Calculated properties

Compound  Symmetry  Theory  Result
SOCl₂  P2₁/c  HSE06 hybrid DFT  calculated minimum direct band gap 4.85 eV; calculated E_g (with SOC) 4.84 eV
In2AsP  P-4m2  r2SCAN+rVV10  centre of gravity of the occupied As 4p states with respect to the top of the valence band -2.46 eV; P 3p PDOS per atom integrated over occupied states 3.8; centre of gravity of the occupied P 3p states with respect to the top of the valence band -2.72 eV
Sr2MgF6  P21/c  r2SCAN meta-GGA  E_above_hull 65 meV/atom; E_coh per atom 5.22 eV per atom; mass density 3.92 g/cm3
LaCo₃B  Imma  r2SCAN meta-GGA  μ_0M 0.58 T; spin polarization P at the Fermi energy -18 %
USbSe₄  C2/m  r2SCAN+rVV10  E_above_hull 52 meV/atom; E_coh per atom 4.12 eV per atom; mass density 6.37 g/cm3; formation energy with SOC -0.864 eV per atom
Na₃GaSe₃  P2₁/c  r2SCAN+rVV10  E_above_hull 0.0 meV/atom; E_coh per atom 3.22 eV per atom; mass density 3.59 g/cm3
Ba₂PdGa₄Ge₃  P4̄m2  r2SCAN meta-GGA  absorption cross section per particle volume (C_abs/V) for a small sphere immersed in water, 400 to 700 nm 14 μm²/μm³; absorption cross section per particle volume (C_abs/V) for a small sphere immersed in water, 700 to 1350 nm 5.3 μm²/μm³
YHf2Ga4  I4/mmm  r2SCAN meta-GGA  EFG tensor eigenvalue V_zz for Ga -6.77 ×10²¹ V/m²; electric field gradient asymmetry η at the gallium nucleus 0.45; magnitude of e²qQ/h at the Ga site 28.0 MHz; highest-frequency Ga NQR line 14.5 MHz